With DD-PBE0 on HSE06 geometries, we obtain for the B-Ga pair (BAl–GaAl) in wurtzite AlN (charge +1, spin 1/2, about C1 symmetry, nucleus: B with 3 N at 1.52 to 1.53 Å, part of the defect, 2.7 Å from the atom with the most spin) an isotropic ¹¹B hyperfine coupling a of -0.78 MHz, an axial ¹¹B hyperfine coupling b (A∥ = a + 2b) of 0.77 MHz, a quadrupole coupling eQVzz/h of ¹¹B of 3.73 MHz and a net spin on the atom (in its Voronoi cell) of 0.002 electrons. With r2SCAN on HSE06 geometries, we obtain for B on Ge's site next to interstitial F in zinc-blende SiGe (space group F-43m) (an ordered alloy, charge -1, spin 1/2, about Cs symmetry, nucleus: B with 4 Si at 2.02 to 2.09 Å, part of the defect, 4.92 Å from the atom with the most spin) (remark: this charge is never the stable one; probably depends on the cell's size; in a test radical the isotropic part was over 25% off the all-electron value) an isotropic ¹¹B hyperfine coupling a of 0.00 MHz and an axial ¹¹B hyperfine coupling b (A∥ = a + 2b) of 0.19 MHz.